{"formula": "Cs3Pr2NdSe6", "sg": "C2/m", "xc": "r²SCAN+rVV10", "ΔEf [eV atom⁻¹]": -2.0}
{"formula": "K₂Ce₂MgSe₆", "sg": "C2/m, No. 12", "xc": "r²SCAN+rVV10", "ΔEf [eV atom⁻¹]": -1.7}